Simulation summary

According to HSE06, Ga2ZnHgLiNaS6 (C2, #5) has a ΔEf of -0.90 eV/atom.
According to r2SCAN, against HSE06's band edges, the H interstitial in AlZnSbTe (R3m, #160) has a donor depth below Ec of 1.08 eV, an acceptor transition level relative to the valence band maximum of 0.92 eV, a depth of the deepest CTL from the closest band edge of 0.92 eV and a formation energy of interstitial H⁺ with the Fermi level at the valence band maximum (H2 gas reference) of 1.02 eV.
According to HSE06, Be6BCl3F12 (R3m, #160) has a calculated energy band gap of 6.49 eV.
At the r²SCAN level, Ga4ZrLu (Imm2, #44) shows a magnetic moment of 0.00 μB/atom.
At the r²SCAN level, Ti8RhGa7O28 (P1, #1) shows a G of 33 GPa and a modulus of elasticity of 90 GPa.
According to r²SCAN, a dilute Cu solute in Fe3Co5 (Cmmm) has a solution energy of Cu of 0.29 eV, a solution energy of Cu at the solubility limit of 0.29 eV, a ΔV_rel(Cu) of -0.5 Å³ and a ΔH_sol(saturation) − ΔH_sol(elemental reference) of 0.00 eV.
According to r2SCAN+rVV10, CsSnTe2 (C2/m) has a G of 5 GPa and a modulus of elasticity of 13 GPa.
At the r²SCAN level, GaCd2Y (Pmma, #51) shows a magnetic moment of 0.00 μB/atom.
At the r2SCAN+rVV10 level, Hf3TeSe (I4mm, #107) shows a magnetic moment of 0.00 μB/atom.
According to the study of adsorption in HSE06+D4 (starting from r2SCAN's structures), the (001) surface of Sc2SiAs (I41/amd) has an adsorption energy ΔE_O calculated with HSE06+D4 of 0.16 eV.
At the r²SCAN level, ordered Ga0.5Al1.5O3 (R-3, #148) shows a volume per atom of 9.1 Å³/atom.
According to r²SCAN, InAuO2 (P63/mmc, #194) has a G of 36 GPa and a modulus of elasticity of 99 GPa.